DFT results

Q: What does scalar-relativistic Hartree-Fock give for a pair of neutral Mn and Zr atoms in vacuum (lowest electronic state found, relative to the separate atoms) (remark: not checked against measurements)?
A: The interaction potential at an internuclear distance of 0.25 Å is 10251.8 eV, the interaction potential at an internuclear distance of 0.3 Å is 6794.6 eV, the interaction potential at an internuclear distance of 0.35 Å is 4512.3 eV, the interaction potential at an internuclear distance of 0.4 Å is 3130.0 eV, the interaction potential at an internuclear distance of 0.45 Å is 2252.1 eV and the interaction potential at an internuclear distance of 0.5 Å is 1650.1 eV.

Q: What does scalar-relativistic r2SCAN give for an isolated pair of neutral Li and Co atoms (lowest electronic state found, relative to the separate atoms) (remark: not checked against measurements)?
A: The interaction potential at an internuclear distance of 0.3 Å is 706.8 eV, the interaction potential at an internuclear distance of 0.35 Å is 476.0 eV, the interaction potential at an internuclear distance of 0.4 Å is 333.2 eV and the interaction potential at an internuclear distance of 0.45 Å is 241.0 eV.

Q: What does scalar-relativistic CCSD(T) give for a homonuclear pair of neutral molybdenum atoms in isolation (lowest electronic state found, relative to the separate atoms) (remark: not checked against measurements)?
A: The interaction potential at an internuclear distance of 0.45 Å is 3566.6 eV, the interaction potential at an internuclear distance of 0.5 Å is 2566.3 eV, the interaction potential at an internuclear distance of 0.6 Å is 1444.3 eV, the interaction potential at an internuclear distance of 0.7 Å is 862.9 eV, the interaction potential at an internuclear distance of 0.8 Å is 516.7 eV and the interaction potential at an internuclear distance of 0.9 Å is 303.7 eV.

Task: estimate the scalar-relativistic r2SCAN result for a pair of neutral Si and Zn atoms in vacuum (lowest electronic state found, relative to the separate atoms) (remark: not checked against measurements).
Answer: interaction potential at an internuclear distance of 1.1 Å 39.54 eV, interaction potential at an internuclear distance of 1.2 Å 26.09 eV, interaction potential at an internuclear distance of 1.3 Å 17.23 eV, interaction potential at an internuclear distance of 1.4 Å 11.21 eV, interaction potential at an internuclear distance of 1.5 Å 7.045 eV and interaction potential at an internuclear distance of 1.6 Å 4.162 eV

Q: What does scalar-relativistic CCSD(T) give for a pair of neutral Ga and Y atoms in vacuum (lowest electronic state found, relative to the separate atoms) (remark: not checked against measurements)?
A: The interaction potential at an internuclear distance of 1.5 Å is 18.79 eV, the interaction potential at an internuclear distance of 1.6 Å is 12.76 eV, the interaction potential at an internuclear distance of 1.8 Å is 5.843 eV, the interaction potential at an internuclear distance of 2 Å is 2.305 eV and the interaction potential at an internuclear distance of 2.2 Å is 0.548 eV.

Task: estimate the scalar-relativistic MP2 result for a pair of neutral N and Ag atoms in vacuum (lowest electronic state found, relative to the separate atoms) (remark: not checked against measurements).
Answer: interaction potential at an internuclear distance of 0.15 Å 10782.9 eV, interaction potential at an internuclear distance of 0.2 Å 6312.9 eV, interaction potential at an internuclear distance of 0.25 Å 3941.0 eV, interaction potential at an internuclear distance of 0.3 Å 2572.9 eV, interaction potential at an internuclear distance of 0.35 Å 1756.6 eV and interaction potential at an internuclear distance of 0.4 Å 1250.0 eV

Q: What does scalar-relativistic MP2 give for an isolated pair of neutral B and Te atoms (lowest electronic state found, relative to the separate atoms) (remark: not checked against measurements)?
A: The interaction potential at an internuclear distance of 1 Å is 52.26 eV, the interaction potential at an internuclear distance of 1.1 Å is 33.39 eV, the interaction potential at an internuclear distance of 1.2 Å is 20.29 eV, the interaction potential at an internuclear distance of 1.3 Å is 11.20 eV, the interaction potential at an internuclear distance of 1.4 Å is 5.030 eV and the interaction potential at an internuclear distance of 1.5 Å is 0.989 eV.

Q: What does scalar-relativistic r2SCAN give for a pair of neutral Sc and Rb atoms in vacuum (lowest electronic state found, relative to the separate atoms) (remark: not checked against measurements)?
A: The interaction potential at an internuclear distance of 1.2 Å is 64.00 eV, the interaction potential at an internuclear distance of 1.3 Å is 44.57 eV, the interaction potential at an internuclear distance of 1.4 Å is 31.19 eV, the interaction potential at an internuclear distance of 1.5 Å is 21.94 eV, the interaction potential at an internuclear distance of 1.6 Å is 15.47 eV and the interaction potential at an internuclear distance of 1.8 Å is 7.631 eV.

Task: estimate the scalar-relativistic MP2 result for an isolated pair of neutral Cl and Tc atoms (lowest electronic state found, relative to the separate atoms) (remark: not checked against measurements).
Answer: interaction potential at an internuclear distance of 0.7 Å 469.6 eV, interaction potential at an internuclear distance of 0.8 Å 292.4 eV, interaction potential at an internuclear distance of 0.9 Å 178.1 eV, interaction potential at an internuclear distance of 1 Å 109.1 eV, interaction potential at an internuclear distance of 1.1 Å 68.62 eV and interaction potential at an internuclear distance of 1.2 Å 42.63 eV

Q: What does scalar-relativistic MP2 give for a pair of neutral H and N atoms in vacuum (lowest electronic state found, relative to the separate atoms) (remark: not checked against measurements)?
A: The interaction potential at an internuclear distance of 0.6 Å is 7.685 eV, the interaction potential at an internuclear distance of 0.7 Å is 1.493 eV, the interaction potential at an internuclear distance of 0.8 Å is -1.552 eV and the interaction potential at an internuclear distance of 0.9 Å is -2.906 eV.

Q: What does scalar-relativistic Hartree-Fock give for a pair of neutral Co and Mo atoms in vacuum (lowest electronic state found, relative to the separate atoms) (remark: not checked against measurements)?
A: The interaction potential at an internuclear distance of 0.6 Å is 1001.3 eV, the interaction potential at an internuclear distance of 0.7 Å is 537.9 eV, the interaction potential at an internuclear distance of 0.8 Å is 301.1 eV, the interaction potential at an internuclear distance of 0.9 Å is 176.7 eV, the interaction potential at an internuclear distance of 1 Å is 107.8 eV and the interaction potential at an internuclear distance of 1.1 Å is 67.14 eV.

Task: estimate the scalar-relativistic MP2 result for an isolated pair of neutral Zn and Ag atoms (lowest electronic state found, relative to the separate atoms) (remark: not checked against measurements).
Answer: interaction potential at an internuclear distance of 0.9 Å 245.8 eV, interaction potential at an internuclear distance of 1 Å 157.4 eV, interaction potential at an internuclear distance of 1.1 Å 100.6 eV, interaction potential at an internuclear distance of 1.2 Å 63.42 eV, interaction potential at an internuclear distance of 1.3 Å 39.81 eV and interaction potential at an internuclear distance of 1.4 Å 24.96 eV

Q: What does scalar-relativistic LDA give for a pair of neutral Mg and Tc atoms in vacuum (lowest electronic state found, relative to the separate atoms) (remark: not checked against measurements)?
A: The interaction potential at an internuclear distance of 0.2 Å is 9558.7 eV, the interaction potential at an internuclear distance of 0.25 Å is 5871.4 eV, the interaction potential at an internuclear distance of 0.3 Å is 3823.1 eV, the interaction potential at an internuclear distance of 0.35 Å is 2628.1 eV, the interaction potential at an internuclear distance of 0.4 Å is 1886.9 eV and the interaction potential at an internuclear distance of 0.45 Å is 1381.8 eV.

Q: What does scalar-relativistic Hartree-Fock give for a pair of neutral N and Te atoms in vacuum (lowest electronic state found, relative to the separate atoms) (remark: not checked against measurements)?
A: The interaction potential at an internuclear distance of 0.15 Å is 11847.8 eV, the interaction potential at an internuclear distance of 0.2 Å is 6861.4 eV, the interaction potential at an internuclear distance of 0.25 Å is 4249.2 eV, the interaction potential at an internuclear distance of 0.3 Å is 2796.3 eV, the interaction potential at an internuclear distance of 0.35 Å is 1947.1 eV and the interaction potential at an internuclear distance of 0.4 Å is 1410.3 eV.

Q: What does scalar-relativistic CCSD(T) give for a pair of neutral P and Rb atoms in vacuum (lowest electronic state found, relative to the separate atoms) (remark: not checked against measurements)?
A: The interaction potential at an internuclear distance of 1.1 Å is 80.33 eV, the interaction potential at an internuclear distance of 1.2 Å is 53.63 eV, the interaction potential at an internuclear distance of 1.3 Å is 35.73 eV, the interaction potential at an internuclear distance of 1.4 Å is 23.89 eV, the interaction potential at an internuclear distance of 1.5 Å is 16.09 eV and the interaction potential at an internuclear distance of 1.6 Å is 10.95 eV.

Q: What does scalar-relativistic PBE0 give for an isolated pair of neutral N and Sr atoms (lowest electronic state found, relative to the separate atoms) (remark: not checked against measurements)?
A: The interaction potential at an internuclear distance of 0.15 Å is 8886.4 eV, the interaction potential at an internuclear distance of 0.2 Å is 5169.3 eV, the interaction potential at an internuclear distance of 0.25 Å is 3349.0 eV, the interaction potential at an internuclear distance of 0.3 Å is 2232.7 eV, the interaction potential at an internuclear distance of 0.35 Å is 1527.6 eV and the interaction potential at an internuclear distance of 0.4 Å is 1076.4 eV.